DFT results

1. HfVCN in R3m, No. 160: PET-MAD-S 1.6 (machine-learned potential) elastic tensor component C44 183.6 GPa, Poisson's ratio (Hill) 0.237, speed of sound (longitudinal, polycrystalline) 6.784 km s⁻¹, transverse elastic wave velocity in the polycrystal 3.983 km s⁻¹, Debye temperature ΘD from the average sound velocity 602.0 K
2. germanium carbide in Fm-3m, No. 225, on the lattice of SiC: PBE elastic tensor component C44 250.5 GPa